{"compound": "bare Mo(110) surface", "system": "reaction Mo(CO)6 → Mo(CO)5* + CO* at a full inhibitor layer of pyridine (bound by pyridine → C5H4N* + ½ H2; 4.6 per nm²), less one molecule per cell,, 1.54 nm² cell", "method": "rev-vdW-DF2//r²SCAN+rVV10", "remark": "not checked against measurements", "energy of the adsorbed products relative to the separated reactants [eV]": -1.88}